When HfTi2Ni3PdAs4 [Pm] is calculated with DFT (r2SCAN), the number of 4d electrons per palladium atom in filled states is 9.1, the occupied Pd 4d band centre relative to EF is -3.95 eV, the number of 4s electrons per arsenic atom in filled states is 1.6, the occupied As 4s band centre relative to EF is -12.33 eV, the number of 4p electrons per arsenic atom in filled states is 3.8 and the occupied As 4p band centre relative to EF is -4.50 eV. We ran DFT (r2SCAN) on Ti5Co6Cu [Immm] and found that its single-crystal elastic constant C44 is 97.8 GPa, its single-crystal elastic constant C55 is 73.1 GPa and its single-crystal elastic constant C66 is 101 GPa.